| Compound | Symmetry | Theory | Remark | Result |
|---|---|---|---|---|
| orthorhombic Ba2BeP2 | Ibam | PBE | - | average volume per atom 26.9 Å3/atom |
| hexagonal LiHfSe2 | P6_3/mmc | r²SCAN | - | density ρ 7.22 g cm⁻³; energy above the lowest-energy combination of other phases -18 meV per atom; cohesive energy per atom 4.72 eV/atom; electronic DOS g(E_F) 0.22 per eV per atom |
| rhombohedral Sr3Er4O9 | R3 | HSE06 | 4f levels left out | calculated VBM–CBM gap 5.19 eV |
| cubic Ti2VAl | Fm-3m | PBE | - | density ρ 4.54 g cm⁻³; energy above the lowest-energy combination of other phases 71 meV per atom; cohesive energy per atom 5.01 eV/atom; electronic DOS g(E_F) 1.08 per eV per atom |